As2 Ca2 Cd1 (space group No. 36), neutral missing As atom (VAs) (8-fold site), calculated in a cell of 30 atoms by DFT-r2SCAN => mean outward displacement of first-shell atoms from the defect site -0.012 Å, maximum displacement of a host atom from its unrelaxed position 0.408 Å
Ga3Al2N4P (space group Cm), neutral Ga vacancy (site 3 of 3), 30-atom cell by DFT-HSE06 => mean outward displacement of first-shell atoms from the defect site -0.242 Å, maximum displacement of a host atom from its unrelaxed position 1.961 Å
Cr1 Mn1 Ni6 (space group No. 123), neutral missing Ni atom (VNi) (next to 4 Cr and 8 Ni), calculated in a cell of 32 atoms by DFT-r2SCAN => mean outward displacement of first-shell atoms from the defect site -0.026 Å, maximum displacement of a host atom from its unrelaxed position 0.054 Å
Cd4 Mg3 S6 Se1 (space group No. 8), neutral missing Cd atom (VCd) (site 4 of 4), calculated in a cell of 28 atoms by DFT-r2SCAN => mean outward displacement of first-shell atoms from the defect site 0.035 Å, maximum displacement of a host atom from its unrelaxed position 0.260 Å
Ba2 La1 O6 Ru1 (space group No. 2), neutral La-on-Ba antisite defect (LaBa), calculated in a cell of 30 atoms by DFT-r2SCAN (remark: not the ground state) => mean outward displacement of first-shell atoms from the defect site -0.084 Å, maximum displacement of a host atom from its unrelaxed position 0.330 Å
C1 Si3 Sn2 (space group No. 8), neutral missing C atom (VC), calculated in a cell of 36 atoms by DFT-r2SCAN (remark: doubtful: the result may have an error that comes from the set-up or the analysis) => mean outward displacement of first-shell atoms from the defect site -0.461 Å
Sb2 Ta1 Zr5 (space group No. 15), neutral Ta-on-Zr antisite defect (TaZr) (6-fold site), calculated in a cell of 32 atoms by DFT-r2SCAN => mean outward displacement of first-shell atoms from the defect site -0.042 Å, maximum displacement of a host atom from its unrelaxed position 0.053 Å
Al1 Pd3 Sc2 (space group No. 164), neutral missing Pd atom (VPd) (next to 1 Al, 6 Pd and 7 Sc), calculated in a cell of 48 atoms by DFT-r2SCAN => mean outward displacement of first-shell atoms from the defect site -0.017 Å, maximum displacement of a host atom from its unrelaxed position 0.056 Å